We ran DFT (r2SCAN) on the Ti-Cu-Ga compound TiCuGa₂ (P4/mmm, No. 123) and found that its elastic constant (C11) is 210 GPa, its elastic constant (C12) is 93.5 GPa, its elastic constant (C13) is 86.5 GPa, its elastic constant (C33) is 222 GPa, its elastic constant (C44) is 86.5 GPa and its elastic constant (C66) is 83.0 GPa.
When yttrium zirconium rhodium silicide (Y₃Zr₃Rh₉Si₂) (P6̄2m, No. 189) is calculated with DFT (r2SCAN), the elastic constant (C11) is 254 GPa, the elastic constant (C12) is 105 GPa, the elastic constant (C13) is 125 GPa, the elastic constant (C33) is 269 GPa and the elastic constant (C44) is 68.0 GPa.
We ran DFT (r2SCAN) on the Ba-Mg-Ag-Au compound Ba₃Mg₂Ag₂Au₄ (P3̄m1, No. 164) and found that its elastic constant (C11) is 72.2 GPa, its elastic constant (C12) is 44.3 GPa, its elastic constant (C13) is 29.8 GPa, its elastic constant (C33) is 50.0 GPa, its elastic constant (C44) is 17.8 GPa and its elastic constant (C14) is -0.4 GPa.
We ran DFT (r2SCAN) on zinc indium titanium oxide (ZnIn₂TiO₆) (R3, No. 146) and found that its elastic constant (C11) is 269 GPa, its elastic constant (C12) is 128 GPa, its elastic constant (C13) is 62.5 GPa, its elastic constant (C33) is 168 GPa, its elastic constant (C44) is 45.4 GPa and its elastic constant (C14) is 21.5 GPa.
When C₁₃H₁₅NOS₂ (P2₁, No. 4) is calculated with r2SCAN+rVV10, the elastic constant (C44) is 6.2 GPa, the elastic constant (C55) is 5.3 GPa, the elastic constant (C66) is 5.4 GPa, the elastic constant (C15) is -2.6 GPa, the elastic constant (C25) is 0.1 GPa and the elastic constant (C35) is 1.0 GPa.
When ZrTi2Ge (Cmcm) is calculated with DFT (r2SCAN), the elastic constant (C11) is 185 GPa, the elastic constant (C12) is 69.8 GPa, the elastic constant (C13) is 117 GPa, the elastic constant (C22) is 257 GPa, the elastic constant (C23) is 70.8 GPa and the elastic constant (C33) is 181 GPa.
We ran DFT (r2SCAN) on InB4O7 (Pmn21) and found that its elastic constant (C11) is 307 GPa, its elastic constant (C12) is 60.7 GPa, its elastic constant (C13) is 49.9 GPa, its elastic constant (C22) is 320 GPa, its elastic constant (C23) is 40.6 GPa and its elastic constant (C33) is 365 GPa.
When the Ti-Mo-Ni compound Ti₂Mo₂Ni (I4/mmm, No. 139) is calculated with DFT (r2SCAN), the elastic constant (C11) is 357 GPa, the elastic constant (C12) is 131 GPa, the elastic constant (C13) is 113 GPa, the elastic constant (C33) is 332 GPa, the elastic constant (C44) is 74.0 GPa and the elastic constant (C66) is 74.4 GPa.
When manganese metagermanate (MnGeO₃) (Pmma, No. 51) is calculated with r2SCAN+U, the elastic constant (C44) is 28.1 GPa, the elastic constant (C55) is 60.5 GPa and the elastic constant (C66) is 82.9 GPa.
We ran DFT (r2SCAN) on potassium lithium titanium oxide (KLiTiO₃) (Cmcm, No. 63) and found that its elastic constant (C11) is 182 GPa, its elastic constant (C12) is 29.1 GPa, its elastic constant (C13) is 10.8 GPa, its elastic constant (C22) is 116 GPa, its elastic constant (C23) is 39.2 GPa and its elastic constant (C33) is 266 GPa.
We ran r2SCAN+U on MnNb₃P₆O₂₄ (P1, No. 1) and found that its elastic constant (C44) is 17.8 GPa, its elastic constant (C55) is 48.3 GPa, its elastic constant (C66) is 42.1 GPa, its elastic constant (C14) is -5.9 GPa, its elastic constant (C15) is -4.1 GPa and its elastic constant (C16) is -8.0 GPa.
When Ca2Pt7GaSi3 (I-4m2) is calculated with DFT (r2SCAN), the elastic constant (C11) is 221 GPa, the elastic constant (C12) is 119 GPa, the elastic constant (C13) is 125 GPa, the elastic constant (C33) is 220 GPa, the elastic constant (C44) is 53.1 GPa and the elastic constant (C66) is 70.7 GPa.
We ran r2SCAN+rVV10 on bismuth vanadium oxide (Bi₄V₂O₁₁) (P1, No. 1) and found that its elastic constant (C11) is 65.5 GPa, its elastic constant (C12) is 15.7 GPa, its elastic constant (C13) is 24.3 GPa, its elastic constant (C22) is 67.9 GPa, its elastic constant (C23) is 18.0 GPa and its elastic constant (C33) is 48.5 GPa.
We ran DFT (r2SCAN) on yttrium iron boride (Y₄Fe₃B₆) (C2/m, No. 12) and found that its elastic constant (C46) is -7.4 GPa.
We ran DFT (r2SCAN) on Sr2Pd2Ga3 (C2/m) and found that its elastic constant (C46) is 3.7 GPa.
When the Ba-Rh-Au compound Ba₈RhAu₂ (C2/m, No. 12) is calculated with r2SCAN+rVV10, the elastic constant (C44) is 5.1 GPa, the elastic constant (C55) is 2.9 GPa, the elastic constant (C66) is 5.4 GPa, the elastic constant (C15) is 2.2 GPa, the elastic constant (C25) is -2.3 GPa and the elastic constant (C35) is -0.1 GPa.
We ran DFT (r2SCAN) on platinum boride (Pt₂B) (Pnnm, No. 58) and found that its elastic constant (C11) is 286 GPa, its elastic constant (C12) is 226 GPa, its elastic constant (C13) is 210 GPa, its elastic constant (C22) is 300 GPa, its elastic constant (C23) is 184 GPa and its elastic constant (C33) is 341 GPa.
We ran DFT (r2SCAN) on orthorhombic perovskite sodium zinc fluoride and found that its elastic constant (C44) is 28.9 GPa, its elastic constant (C55) is 37.4 GPa and its elastic constant (C66) is 36.9 GPa.
When the Ca-Pd compound Ca₃Pd₄ (R3̄, No. 148) is calculated with DFT (r2SCAN), the elastic constant (C11) is 65.2 GPa, the elastic constant (C12) is 49.8 GPa, the elastic constant (C13) is 48.7 GPa, the elastic constant (C33) is 118 GPa, the elastic constant (C44) is 10.5 GPa and the elastic constant (C14) is -2.5 GPa.
When SrNiCuSi2 (I-4m2) is calculated with DFT (r2SCAN), the elastic constant (C11) is 187 GPa, the elastic constant (C12) is 48.2 GPa, the elastic constant (C13) is 64.3 GPa, the elastic constant (C33) is 124 GPa, the elastic constant (C44) is 65.9 GPa and the elastic constant (C66) is 47.1 GPa.
We ran DFT (r2SCAN) on Pt3CuB (C2/m) and found that its elastic constant (C46) is 3.1 GPa.
When CaV₂P₃O₁₂ (C2, No. 5) is calculated with r2SCAN+U, the elastic constant (C46) is -0.7 GPa.
When CaMg₅(CO₃)(PO₄)₃(OH) (P1̄, No. 2) is calculated with r2SCAN+rVV10, the elastic constant (C24) is -3.0 GPa, the elastic constant (C25) is -8.6 GPa, the elastic constant (C26) is 5.9 GPa, the elastic constant (C34) is -15.0 GPa, the elastic constant (C35) is 2.1 GPa and the elastic constant (C36) is 6.4 GPa.
When ScZrMnNi3 (R3m) is calculated with DFT (r2SCAN), the elastic constant (C11) is 259 GPa, the elastic constant (C12) is 70.3 GPa, the elastic constant (C13) is 86.5 GPa, the elastic constant (C33) is 273 GPa, the elastic constant (C44) is 59.4 GPa and the elastic constant (C14) is 8.2 GPa.
When the Ba-Rh-Pt-In compound Ba₂RhPtIn₄ (Amm2, No. 38) is calculated with DFT (r2SCAN), the elastic constant (C44) is 23.9 GPa, the elastic constant (C55) is 26.0 GPa and the elastic constant (C66) is 46.0 GPa.
When Eu5Pt2 (C2/c) is calculated with DFT (r2SCAN), the elastic constant (C11) is 52.3 GPa, the elastic constant (C12) is 23.3 GPa, the elastic constant (C13) is 28.1 GPa, the elastic constant (C22) is 48.5 GPa, the elastic constant (C23) is 29.3 GPa and the elastic constant (C33) is 61.6 GPa.
We ran r2SCAN+rVV10 on YO₂H₂I (P2₁/m, No. 11) and found that its elastic constant (C11) is 96.6 GPa, its elastic constant (C12) is 34.3 GPa, its elastic constant (C13) is 24.7 GPa, its elastic constant (C22) is 129 GPa, its elastic constant (C23) is 25.0 GPa and its elastic constant (C33) is 39.1 GPa.
We ran DFT (r2SCAN) on yttrium iron germanide (Y₂FeGe₄) (Amm2, No. 38) and found that its elastic constant (C44) is 50.0 GPa, its elastic constant (C55) is 55.3 GPa and its elastic constant (C66) is 49.6 GPa.
We ran r2SCAN+U on BaMn(PO4)F2 (P21/c) and found that its elastic constant (C44) is 31.9 GPa, its elastic constant (C55) is 38.1 GPa, its elastic constant (C66) is 44.2 GPa, its elastic constant (C15) is -36.7 GPa, its elastic constant (C25) is -12.2 GPa and its elastic constant (C35) is 4.7 GPa.
We ran DFT (r2SCAN) on YNiIr2Si2 (Imma) and found that its elastic constant (C11) is 405 GPa, its elastic constant (C12) is 129 GPa, its elastic constant (C13) is 145 GPa, its elastic constant (C22) is 313 GPa, its elastic constant (C23) is 90.4 GPa and its elastic constant (C33) is 375 GPa.
We ran r2SCAN+rVV10 on Au2GeS3 (Cmc21) and found that its elastic constant (C11) is 20.9 GPa, its elastic constant (C12) is 17.7 GPa, its elastic constant (C13) is 18.4 GPa, its elastic constant (C22) is 61.5 GPa, its elastic constant (C23) is 33.3 GPa and its elastic constant (C33) is 51.7 GPa.
We ran DFT (r2SCAN) on the Ca-La compound Ca₂La₇ (P3̄1m, No. 162) and found that its elastic constant (C11) is 47.1 GPa, its elastic constant (C12) is 14.2 GPa, its elastic constant (C13) is 5.5 GPa, its elastic constant (C33) is 51.4 GPa, its elastic constant (C44) is 10.6 GPa and its elastic constant (C15) is 6.0 GPa.